According to r2SCAN+rVV10, a short-circuited Cr(110)/HfO2(001)/Cr(110) capacitor with a polar Pca2_1 film (8 cation planes thick, bcc Cr strained to fit the film, abrupt single-domain model, polarization counted from cubic fluorite, at the interface that the polarization points away from) (remark: not checked against measurements; the electrode is strained by up to 5.4%) has an areal number density of film O to electrode Cr contacts of 22.9 per nm², a shortest distance from a film oxygen atom to an electrode chromium atom of 1.90 angstrom, a ⟨d⟩ of O(film)–Cr(electrode) contacts of 2.03 angstrom, an areal number density of film Hf to electrode Cr contacts of 30.6 per nm², a shortest distance from a film hafnium atom to an electrode chromium atom of 2.86 angstrom and a ⟨d⟩ of Hf(film)–Cr(electrode) contacts of 3.27 angstrom.
At the r2SCAN+rVV10 level, ferroelectric orthorhombic (Pca2_1) ZrO2(111) sandwiched between short-circuited Cr(111) electrodes (6 cation planes thick, bcc Cr strained to fit the film, abrupt single-domain model, polarization counted from cubic fluorite, at the interface that the polarization points away from) (remark: not checked against measurements; the electrode is strained by up to 6.5%; an electrode reconstructed) shows an areal number density of film O to electrode Cr contacts of 15.3 per nm², a shortest distance from a film oxygen atom to an electrode chromium atom of 1.88 angstrom, a ⟨d⟩ of O(film)–Cr(electrode) contacts of 2.02 angstrom, an areal number density of film Zr to electrode Cr contacts of 30.6 per nm², a shortest distance from a film zirconium atom to an electrode chromium atom of 2.85 angstrom and a ⟨d⟩ of Zr(film)–Cr(electrode) contacts of 3.31 angstrom.